Calculated properties

Within DFT-r2SCAN, the vacancy–Si complex (v(O)–Si(Hf)) in monoclinic HfO₂ (O site surrounded by 3 Hf atoms averaging 2.08 Å away, m_tot(q = -2) = 0 μB, m_tot(q = -3) = 1 μB, q = -3 not in its ground-state configuration) (remark: a lower electronic state was found; it has rearranged away from the named sites; one charge is never the lowest (negative U); the host also self-traps holes; such values missed their lab check) is found to have a FWHM at 0 K of the luminescence from hole capture by a centre of charge -3 of 0.45 eV.